cassiterite (O2Sn), Re on the Sn site, charge +2, spin 1/2, about D2h symmetry, nucleus: Sn with 6 O at 2.04 to 2.17 Å, 3.76 Å from the atom with the most spin, mean of 4 alike / r²SCAN on HSE06 geometries (remark: the isotropic part lacks core polarization) / isotropic ¹¹⁹Sn hyperfine coupling constant A_iso: -107 MHz / ¹¹⁹Sn dipolar hyperfine coupling T (A∥ = a_iso + 2T): -5.25 MHz